## In-Ga-O in the amorphous phase (In:Ga at. ratio 3:1), In atom (bonded to 5 O and 1 H; to 5 O without the defect; 2.18 Å from the defect) at interstitial H (charge -1; as H on metal; nearest metals In at 1.8 Å, In at 2.2 Å, In at 2.5 Å, In at 3.0 Å and In at 3.1 Å)
r²SCAN results
remark: not checked against measurements; a learned potential made the glass; usually not the lowest form at this charge; without the cell's charged background, about 0.2 eV higher per unit of positive charge; with the core hole its sign may differ
initial-state indium 1s core-electron binding energy minus its mean value in the film without defects: -0.35 eV
initial-state chemical shift of the In 1s XPS binding energy from the same atom's defect-free value: -0.04 eV